{"formula": "MgO", "sg": "Fm-3m", "case": "N on O's site next to a vacancy of Mg, charge +1, spin 1, about Cs symmetry, nucleus: O with 5 Mg at 1.98 to 2.07 Å, 2.54 Å from the atom with the most spin, mean of 2 alike", "xc": "r2SCAN on HSE06 geometries", "¹⁷O quadrupolar coupling constant CQ [MHz]": 1.01, "atomic spin population (Voronoi partitioning) [electrons]": 0.064}
{"formula": "HfZrO₄", "sg": "Pc, No. 7", "case": "pair made of F on the O site and Sc on the Hf site, polar orthorhombic phase, Hf and Zr in alternate (001) planes, charge +1, spin 1/2, on the O site with 2 Hf and 1 Zr at a mean 2.11 Å, about C1 symmetry, nucleus: O with 1 Hf at 2.02 Å, 1 Zr at 2.13 Å and 1 Sc at 2.14 Å, 2.78 Å from the atom with the most spin", "xc": "r2SCAN on HSE06 geometries", "remark": "a lower, rearranged state exists", "¹⁷O quadrupolar coupling constant CQ [MHz]": 1.64, "atomic spin population (Voronoi partitioning) [electrons]": 0.027}
{"formula": "alpha-Al2O3", "sg": "R-3c", "case": "Zn on Al's site next to Zn on Al's site, charge -1, spin 1/2, about C1 symmetry, nucleus: O with 3 Al at 1.82 to 1.95 Å and 1 Zn at 2.15 Å, 2.78 Å from the atom with the most spin", "xc": "HSE", "remark": "HSE06, which gave the structure, may spread the hole too far; the sign means little, as η is near 1", "¹⁷O quadrupolar coupling constant CQ [MHz]": 1.46, "asymmetry parameter η": 0.93}
{"formula": "m-ZrO₂", "case": "pair made of Cl on the O site and Ge on the Zr site, charge 0, spin 1/2, on the O site with 3 Zr at a mean 2.09 Å, about C1 symmetry, nucleus: O with 1 Ge at 1.99 Å and 2 Zr at 2.09 Å, 1.99 Å from the atom with the most spin", "xc": "r2SCAN on HSE06 geometries", "remark": "this charge is never the stable one", "¹⁷O quadrupolar coupling constant CQ [MHz]": -2.74, "atomic spin population (Voronoi partitioning) [electrons]": 0.051}
{"formula": "tetragonal SrTiO₃", "case": "Cr on the Ti site, charge -1, spin 3/2, about C1 symmetry, nucleus: O with 1 Ti at 1.90 Å, 1 Cr at 1.97 Å and 3 Sr at 2.65 to 2.75 Å, 1.97 Å from the atom with the most spin, mean of 3 alike", "xc": "r2SCAN on HSE06 geometries", "remark": "some of the distortion may be the host's own; its structure isn't quite that of the measured centre", "¹⁷O quadrupolar coupling constant CQ [MHz]": -2.08, "atomic spin population (Voronoi partitioning) [electrons]": 0.026}
{"formula": "HfO2", "sg": "Pca21", "case": "C on O's site next to Ti on Hf's site, charge -1, spin 1/2, on the O site with 3 Hf at a mean 2.10 Å, about C1 symmetry, nucleus: O with 3 Hf at 2.08 to 2.18 Å and 1 Ti at 2.38 Å, 2.79 Å from the atom with the most spin", "xc": "r2SCAN on HSE06 geometries", "remark": "this charge is never the stable one; the electron may be partly the host's own", "¹⁷O quadrupolar coupling constant CQ [MHz]": -1.50, "atomic spin population (Voronoi partitioning) [electrons]": 0.033}
{"formula": "c-In₂O₃", "case": "pair made of Al on the In site and Mg on the In site, charge 0, spin 1/2, on the In site with 6 O at a mean 2.18 Å and the In site with 6 O at a mean 2.19 Å, about C1 symmetry, nucleus: O with 1 Al at 1.93 Å, 2 In at 2.25 to 2.26 Å and 1 Mg at 2.28 Å, 2.54 Å from the atom with the most spin", "xc": "r2SCAN on HSE06 geometries", "remark": "a lower, rearranged state exists", "¹⁷O quadrupolar coupling constant CQ [MHz]": -3.94, "atomic spin population (Voronoi partitioning) [electrons]": 0.175}
{"formula": "tetragonal GeO₂", "case": "Cu on the Ge site, charge -2, spin 1/2, about C2h symmetry, nucleus: O with 2 Ge at 1.80 to 1.81 Å and 1 Cu at 2.00 Å, 2.0 Å from the atom with the most spin, mean of 2 alike", "xc": "DD-PBE0 on HSE06 geometries", "remark": "the sign means little, as η is near 1", "¹⁷O quadrupolar coupling constant CQ [MHz]": -7.19}
{"formula": "monoclinic Ga₂O₃", "case": "pair made of C on the O site and a vacant O site, charge -1, spin 1/2, on the O site with 3 Ga at a mean 1.91 Å and the O site with 4 Ga at a mean 2.01 Å, about Cs symmetry, nucleus: O with 3 Ga at 1.89 to 1.93 Å, 7.4 Å from the atom with the most spin", "xc": "r2SCAN on HSE06 geometries", "remark": "this charge is never the stable one", "¹⁷O quadrupolar coupling constant CQ [MHz]": 5.31, "atomic spin population (Voronoi partitioning) [electrons]": 0.005}
{"formula": "HfSiO₄", "sg": "I4₁/amd, No. 141", "case": "pair made of La on the Hf site and a vacant O site, charge 0, spin 1/2, about Cs symmetry, nucleus: O with 1 Si at 1.61 Å and 2 Hf at 2.21 to 2.25 Å, 1.61 Å from the atom with the most spin", "xc": "r2SCAN on HSE06 geometries", "remark": "this charge is never the stable one", "¹⁷O quadrupolar coupling constant CQ [MHz]": 3.43, "atomic spin population (Voronoi partitioning) [electrons]": 0.089}
{"formula": "rutile TiO₂", "sg": "P4₂/mnm, No. 136", "case": "Os on the Ti site, charge +1, spin 3/2, about D2h symmetry, nucleus: O with 3 Ti at 1.95 to 1.96 Å, 4.08 Å from the atom with the most spin, mean of 8 alike", "xc": "r2SCAN on HSE06 geometries", "¹⁷O quadrupolar coupling constant CQ [MHz]": 1.32, "atomic spin population (Voronoi partitioning) [electrons]": 0.003}
{"formula": "zircon (ZrSiO₄)", "case": "pair made of F on the O site and a vacant Zr site, charge 0, spin 1/2, about C1 symmetry, nucleus: O with 1 Si at 1.61 Å and 2 Zr at 2.14 to 2.28 Å, 2.71 Å from the atom with the most spin", "xc": "HSE", "remark": "this charge is never the stable one; the sign means little, as η is near 1", "¹⁷O quadrupolar coupling constant CQ [MHz]": -2.70, "asymmetry parameter η": 0.99}